Computed values

[LAK] Pb3Sn2Se2S3 (space group No. 12) (remark: doubtful: it includes the strain energy of another functional's geometry): formation energy = -0.55 eV/atom
[DFT (PBEsol)] ZrW2N3 (space group No. 36): formation energy = -0.81 eV/atom